DFT results

Within optB88-vdW, In2AlGa3P4As2 (C2) is found to have a CBM effective mass of 0.07 m0.

LiAgPbMnCl6 (R3) was studied in r2SCAN+rVV10, where its CBM effective mass equals 1.66 m0.

LiScAuAl intermetallic (F-43m) was studied in PBEsol, where its CBM effective mass equals 0.83 m0.

Within mBEEF, RbAuS2 (Cmcm) is found to have a CBM effective mass of 0.65 m0.

Within r2SCAN+D3(BJ), Ti2Sn3S4Se6 (Cm) is found to have a CBM effective mass of 0.83 m0.

Within r²SCAN, the cesium rubidium gold phosphide CsRbAuP (Ama2) (remark: doubtful) is found to have a CBM effective mass of 0.47 m0.

the lanthanum aluminum indium selenide La4Al3InSe8 (Cm) was studied in r²SCAN, where its CBM effective mass equals 0.76 m0.

Sr2Ga2TaNbO10 (P-1) was studied in PBEsol, where its CBM effective mass equals 0.84 m0.